DFT results

a free-standing (010) film of 6 cation layers cut from monoclinic (P21/c) HfO2, with 2 × (O replaced by NH) on each face per 26 Å² cell by PBEsol on r2SCAN+rVV10 geometries (remark: not checked against measurements; sensitive to the arrangement of H) => absolute value of the vacuum-level discontinuity across the film 0.00 eV